Computed values

cubic NbPd₂Sn (No. 225) by GGA-PBEsol -> density of states within about 0.2 eV of the Fermi level 0.691 states/eV per atom, mean Fermi velocity 3.908 10⁵ m/s
trigonal diindium selenide (No. 164) by PBEsol+SOC -> density of states within about 0.2 eV of the Fermi level 0.308 states/eV per atom, mean Fermi velocity 8.367 10⁵ m/s